DFT results

An O atom (bonded to 2 In and 1 Zn; 2.39 Å from the defect) at interstitial H (charge -1; as a hydroxyl; nearest metals Zn at 2.4 Å, In at 2.7 Å, In at 2.8 Å, Zn at 2.9 Å and In at 2.9 Å) in low-density amorphous InGaZnO4 (4.75 g/cm³) was studied in HSE06 on r2SCAN geometries (remark: such values missed their lab check; a learned potential made the glass; metals trap two of the electrons, and in HSE06 such forms are almost never as stable as charge +1; includes a lasting rearrangement of the glass), where its NQCC C_Q for ¹⁷O equals 6.08 MHz.